With r2SCAN molecular dynamics, we obtain for one impact of a neutral 8 eV He atom on bare W(100) slab (incident along the normal, on a line that passes 1.18 Å from W at the top and 1.37 Å from W 1.5 Å below the top, slab at 0 K) (remark: one trajectory, not a mean) a greatest depth of the He (below the host's highest atom, negative above it) of 0.24 Å, a closest approach of the projectile to any W atom of 1.38 Å and a greatest recoil energy of any of the slab's W atoms of 0.39 eV.